Simulation summary

Task: estimate the DFT-PBEsol result for the Ca<sub>2</sub>In(100) surface (space group Pnma).
Answer: surface formation energy 0.66 J m-2

Q: What does DFT (LDA) give for the (111) surface of Ni6InSi (space group P4/mmm) (no spin)?
A: The surface formation energy is 2.25 J m-2.

Task: estimate the DFT (LDA) result for the antimony arsenide(01-12) surface (space group R3m).
Answer: surface formation energy 0.46 J m-2

Q: What does DFT-r2SCAN give for the Mn<sub>13</sub>Fe<sub>3</sub>(011) surface (space group Amm2)?
A: The surface formation energy is 1.67 J m-2.

Q: What does DFT-PBEsol give for the epsilon-dititanium nitride(310) surface (space group P4<sub>2</sub>/mnm)?
A: The surface formation energy is 2.74 J m-2.

Q: What does r²SCAN+rVV10 give for the CsSbI<sub>4</sub>(021) surface (space group C2/c) (remark: perhaps lowered by a distortion)?
A: The surface formation energy is 0.17 J m-2.

Task: estimate the r²SCAN+U result for the ludwigite-type Ni<sub>5</sub>SnO<sub>4</sub>(BO<sub>3</sub>)<sub>2</sub>(010) surface (space group Pnma).
Answer: surface formation energy 1.39 J m-2

Task: estimate the DFT-r2SCAN result for the Ni<sub>2</sub>HfGe(211) surface (space group Fm-3m) (no spin).
Answer: surface formation energy 1.62 J m-2

Task: estimate the DFT-r2SCAN result for the Zr<sub>2</sub>Ti<sub>3</sub>Os(02-21) surface (space group R-3m).
Answer: surface formation energy 2.13 J m-2

Task: estimate the DFT-r2SCAN result for the Cu<sub>6</sub>Sn<sub>5</sub>(110) surface (space group C2/c).
Answer: surface formation energy 0.82 J m-2

Task: estimate the DFT-r2SCAN result for the YBi<sub>2</sub>O<sub>4</sub>Cl(001) surface (space group P4/mmm) (remark: may be polar).
Answer: surface formation energy 1.05 J m-2

Q: What does DFT-r2SCAN give for the (110) surface of RbMoSbO6 (space group Ima2) (remark: perhaps lowered by a distortion)?
A: The surface formation energy is 1.04 J m-2.

Task: estimate the DFT-r2SCAN result for the (110) surface of AcGaO3 (space group Pm-3m).
Answer: surface formation energy 1.41 J m-2

Q: What does DFT-r2SCAN give for the Mo<sub>2</sub>Si(001) surface (space group I4/mcm)?
A: The surface formation energy is 2.92 J m-2.

Q: What does DFT-r2SCAN give for the ScZr<sub>2</sub>Ga<sub>2</sub>(001) surface (space group P4/mbm)?
A: The surface formation energy is 1.89 J m-2.

Q: What does r²SCAN+rVV10 give for the P<sub>4</sub>O<sub>3</sub>S<sub>6</sub>(20-1) surface (space group P2<sub>1</sub>/m)?
A: The surface formation energy is 0.15 J m-2.

Task: estimate the DFT-r2SCAN result for the Fe<sub>4</sub>Pd<sub>5</sub>(100) surface (space group I4/mmm).
Answer: surface formation energy 1.85 J m-2

Task: estimate the DFT-r2SCAN result for the (10-11) surface of Zr2InC MAX phase (space group P63/mmc).
Answer: surface formation energy 1.89 J m-2

Q: What does DFT-r2SCAN give for the (120) surface of Cd2SeS (space group Pna21)?
A: The surface formation energy is 0.37 J m-2.

Q: What does DFT-r2SCAN give for the magnesium hafnate(10-14) surface (space group R3c) (remark: may be polar)?
A: The surface formation energy is 1.92 J m-2.

Task: estimate the DFT-r2SCAN result for the Zr<sub>8</sub>O<sub>3</sub>N<sub>2</sub>(310) surface (space group C2/m).
Answer: surface formation energy 1.92 J m-2

Q: What does r²SCAN+U give for the Mg<sub>4</sub>Mn<sub>5</sub>Te<sub>3</sub>O<sub>18</sub>(012) surface (space group P-1)?
A: The surface formation energy is 1.14 J m-2.

Task: estimate the DFT-r2SCAN result for the (001) surface of Ir8SiAs23 (space group Pm).
Answer: surface formation energy 1.24 J m-2

Q: What does DFT-r2SCAN give for the dilithium oxalate(11-2) surface (space group P2<sub>1</sub>/c) (remark: perhaps lowered by a distortion)?
A: The surface formation energy is 0.77 J m-2.

Task: estimate the DFT-r2SCAN result for the LiNbN<sub>2</sub>(0001) surface (space group R-3m) (remark: may be polar).
Answer: surface formation energy 1.90 J m-2

Q: What does DFT-r2SCAN give for the MgPt<sub>7</sub>(SO<sub>4</sub>)<sub>8</sub>(101) surface (space group P-1) (remark: may be polar)?
A: The surface formation energy is 0.58 J m-2.

Task: estimate the DFT-r2SCAN result for the Fe<sub>2</sub>Co<sub>13</sub>(310) surface (space group C2/m).
Answer: surface formation energy 2.62 J m-2

Q: What does DFT-r2SCAN give for the CuGa<sub>2</sub>Te<sub>4</sub>(213) surface (space group I-4)?
A: The surface formation energy is 0.35 J m-2.

Task: estimate the DFT-r2SCAN result for the Y<sub>5</sub>Si<sub>4</sub>(100) surface (space group Cmce).
Answer: surface formation energy 1.10 J m-2

Q: What does DFT-r2SCAN give for the BaPt(21-30) surface (space group P6<sub>3</sub>/mmc)?
A: The surface formation energy is 0.68 J m-2.

Q: What does r²SCAN+rVV10 give for the TiTaN(01-12) surface (space group P3m1)?
A: The surface formation energy is 3.14 J m-2.

Q: What does DFT-r2SCAN give for the (021) surface of La24In7BO48 (space group Cm)?
A: The surface formation energy is 0.78 J m-2.